Calculated properties

With r2SCAN+rVV10, we obtain for P6_3mc cadmium selenide (10-10) grown on Fm-3m zirconia(111) a separation work of 0.440 J m⁻², a shortest interatomic distance across the interface of 2.25 Å and an interfacial dipole of 0.711 eV.
Calculations on P63/mmc Ti2AlC(0001) on F-43m BeS(100) with r2SCAN+rVV10 yield a shortest interatomic distance across the interface of 2.29 Å and an interfacial dipole of -1.16 eV.
Calculations on Fm-3m platinum(100) grown on P4_2/mcm silver hexafluorotantalate (001), lattice match 3 with r2SCAN+rVV10 (remark: this method failed a lab check: work of separation) yield a separation work of 0.877 J m⁻².
Calculations on I4_1/amd molybdenum monoboride (001) on F-43m indium arsenide (100) with r2SCAN+rVV10 with HSE06 band edges (remark: this method failed a lab check: a barrier's change between two metals on one substrate) yield an electron barrier height of -0.242 eV and a hole barrier height of 0.532 eV.
Calculations on Fm-3m aluminum(111) grown on R-3m Ba3As2O8(0001), lattice match 2 with r2SCAN+rVV10 (remark: this method failed a lab check: work of separation) yield a separation work of 0.470 J m⁻².
Calculations on Pnma GeSe(001) on F-43m CdSe(110) with r2SCAN+rVV10 with HSE06 band edges yield a valence band offset ΔE_v (positive if lower in CdSe) of 1.21 eV and a conduction band offset ΔE_c (positive if lower in CdSe) of 1.15 eV.
Calculations on Pm-3m thallium bromide (110) grown on Fd-3m germanium(110) with r2SCAN+rVV10 yield a separation work of 0.585 J m⁻², a shortest interatomic distance across the interface of 2.58 Å and an interfacial dipole of -1.05 eV.
With r2SCAN+rVV10 with HSE06 band edges, we obtain for Pnma rubidium tetrachlorozincate (010) on top of Pm-3m Sr3BiN(110) a valence band offset ΔE_v (positive if lower in Sr3BiN) of -5.28 eV and a conduction band offset ΔE_c (positive if lower in Sr3BiN) of -0.0463 eV.